Computed values

Task: estimate the r2SCAN result for PbO2 (Pnma).
Answer: density 9.00 g/cm³, energy above competing phases 65 meV/atom and cohesive energy 3.73 eV/atom
Experiment gives PbO2 (phase not stated) a density of 9375 kg/m³ (tetragonal). Experiment gives PbO2 (rutile, P42/mnm) a cohesive energy of 232.3 kcal/mol.

Task: estimate the r2SCAN result for MgTi36InSi16N18 (P-6m2).
Answer: density 4.76 g/cm³, energy above competing phases 78 meV/atom, cohesive energy 5.92 eV/atom and states at Fermi level 0.36 per eV per atom

Q: What does r2SCAN+U give for NaMg7GeV15O32 (P1)?
A: The density is 4.25 g/cm³ and the energy above competing phases is 9 meV/atom.

Task: estimate the r2SCAN result for ordered ScAs0.5P0.5 (P4/nmm).
Answer: density 4.13 g/cm³, cohesive energy 5.21 eV/atom and states at Fermi level 0.115 per eV per atom

Q: What does HSE06 give for K2NiF4-type AlNdCaO4 (I4mm)?
A: The density is 5.59 g/cm³ and the energy above competing phases is 10 meV/atom.
Measurements on AlNdCaO4 (K2NiF4 type, I4/mmm) find a density of 5.52 g/cm³.

Q: What does r2SCAN+rVV10 give for Be3SiPS2Cl3 (Pna21)?
A: The density is 2.33 g/cm³ and the cohesive energy is 4.20 eV/atom.

Q: What does r2SCAN give for CuCaNaSiC6 (P3m1)?
A: The density is 2.74 g/cm³, the energy above competing phases is 21 meV/atom, the cohesive energy is 5.86 eV/atom and the states at Fermi level is 0.34 per eV per atom.

Task: estimate the r2SCAN result for Ti6O7 (Fm-3m).
Answer: density 4.89 g/cm³, cohesive energy 6.59 eV/atom and states at Fermi level 0.345 per eV per atom